## surface reaction CH(a) → C(a) + H(a) on the Mo(111) facet
r2SCAN+rVV10//rev-vdW-DF2 results
remark: not checked against measurements
reaction energy for separately adsorbed reactants and products: -0.04 eV